Simulation summary

formula, case, theory, remark, initial-state O 1s core-level binding energy shift relative to the O average in the defect-free film [eV], initial-state O 1s core-level binding energy shift relative to the same atom in the defect-free structure [eV]
amorphous Ga2O3, "O atom (bonded to 2 Ga; 2.90 Å from the defect) at an O vacancy with one H 2.3 Å away (charge -1; as H on metal; the missing O was bonded to 3 Ga; the metals nearest to the vacant site are Ga at 1.0 Å, Ga at 1.7 Å, Ga at 3.0 Å, Ga at 3.5 Å and Ga at 3.6 Å)", DFT-r2SCAN, "not checked against measurements; a learned potential made the glass; metals trap two of the electrons; includes a lasting rearrangement of the glass; without the cell's charged background, about 0.2 eV higher per unit of positive charge; with the core hole its sign may differ", -1.13, -0.38